First-principles data

## orthorhombic K2PtSe2 (Immm, no. 71)
PBEsol results
mean atomic volume: 26.2 A^3/atom

## orthorhombic CuPdSn8 (C222, no. 21)
optPBE-vdW results
mean atomic volume: 25.3 A^3/atom